DFT results

When Hf5Al2C3 [R-3m, #166] is calculated with PET-MAD-S 1.6 (machine-learned potential), the formation energy is -0.9 eV per atom.
We ran PBE+D3(BJ) on a 2D form of PdTiMoS6 [Cm, #8] (number of layers: 1) and found that its formation energy is -0.7 eV per atom.
We ran r²SCAN+rVV10 on a 2D form of TiCrI6 [R3, #146] (number of layers: 1) (remark: doubtful: it includes the strain energy of another functional's geometry) and found that its formation energy is -1.0 eV per atom.
When TaSbNbAsO10 [Amm2, #38] is calculated with PBEsol (remark: doubtful: it includes the strain energy of another functional's geometry), the formation energy is -1.9 eV per atom.
When AlAsO4 [P3121] is calculated with MACE-MPA-0 (machine-learned potential), the formation energy is -2.2 eV per atom. In experiments on it, the formation enthalpy is -1431.1 kJ/mol (298.15 K).
When L12 Ag3Au is calculated with PET-OMAD-S (machine-learned potential), the formation energy is 0.0 eV per atom.
We ran PBEsol on Sb2POCl [P4/nmm, #129] and found that its formation energy is -0.6 eV per atom.
When SnSi5Ge5C [Pm, #6] is calculated with PET-MAD-S 1.6 (machine-learned potential), the formation energy is 0.2 eV per atom.
We ran PET-OMat-S (machine-learned potential) on Ni2SSe [P-6m2, #187] and found that its formation energy is -0.2 eV per atom.
When Li2TaNbO6 [R3] is calculated with PBEsol (remark: doubtful: it includes the strain energy of another functional's geometry), the formation energy is -2.7 eV per atom.
When YAlO3 [R-3, #148] is calculated with PBEsol, the formation energy is -3.3 eV per atom. Measurements on YAlO3 (perovskite, Pnma) find a formation enthalpy of -1813.4 kJ/mol, or -3.7589 eV/atom (298 K).
We ran PBEsol on L10 PtPd and found that its formation energy is 0.0 eV per atom.
When a 2D form of As2SSe2 [Cm, #8] (number of layers: 1) is calculated with PBE+D3(BJ), the formation energy is -0.1 eV per atom.
When NiS [Fm-3m, #225] is calculated with PBE, the formation energy is -0.3 eV per atom. Experimentally, NiS (millerite, R3m) has a formation enthalpy of -82 kJ/mol, or -0.425 eV/atom (298.15 K).
When Li3SbO4 [I4/mmm, #139] is calculated with PBEsol, the formation energy is -1.8 eV per atom.
We ran r²SCAN on Pb3Hf2TiO9 [Cm] (remark: doubtful: it includes the strain energy of another functional's geometry) and found that its formation energy is -2.7 eV per atom.